Simulation summary

## α-cristobalite SiO2(101) with 4.9 single silanols per nm², C atom (in a molecule with no bond to the surface; bonded to 3 H and C; one of 2 alike) of intact adsorbed SiHMe(OEt)2, coverage 0.61 per nm²
r²SCAN ΔSCF on r²SCAN+rVV10 geometries results
remark: not checked against measurements
core-level C 1s binding-energy shift (relative to C bonded to 3 H and C in gaseous SiHMe(OEt)2): -0.08 eV
initial-state part of the C 1s shift (relative to C bonded to 3 H and C in gaseous SiHMe(OEt)2): 0.64 eV
final-state (screening) part of the C 1s shift (relative to C bonded to 3 H and C in gaseous SiHMe(OEt)2): -0.72 eV

## OH-terminated m-HfO2(-111) (terminal OH: 2.3 nm⁻², bridging OH: 2.3 nm⁻²), C atom (in C2H6ClSi; bonded to 3 H and Si; one of 2 alike) of reacted SiMe2Cl2 (split into C2H6ClSi (on Hf and O) and Cl (on Hf)), at a coverage of 0.76/nm²
r²SCAN ΔSCF on r²SCAN+rVV10 geometries results
remark: not checked against measurements; other products may be lower
core-level C 1s binding-energy shift (relative to C bonded to 3 H and Si in gaseous SiMe2Cl2): -1.35 eV
initial-state part of the C 1s shift (relative to C bonded to 3 H and Si in gaseous SiMe2Cl2): -0.36 eV
final-state (screening) part of the C 1s shift (relative to C bonded to 3 H and Si in gaseous SiMe2Cl2): -0.99 eV

## clean monoclinic ZrO2(-111) slab, C atom (bonded to H, 2 C and Ru; one of 7 alike) of intact adsorbed Ru(EtCp)2, at a coverage of 0.75/nm²
PBEsol ΔSCF on r²SCAN+rVV10 geometries results
remark: not checked against measurements
core-level C 1s binding-energy shift (relative to C bonded to H, 2 C and Ru in gaseous Ru(EtCp)2, a mean over 7 such atoms): 0.12 eV